First-principles data

When an O atom (bonded to 2 Ga and 1 Zn at 1.80 to 2.00 Å) in low-density a-InGaZnO<sub>4</sub> (ρ = 5.53 g/cm³) (pristine structure from quench run 2) is calculated with r²SCAN (remark: such values missed their lab check; a learned potential made the glass), the quadrupole coupling C_Q of ¹⁷O is -4.08 MHz and the field-gradient asymmetry η is 0.83.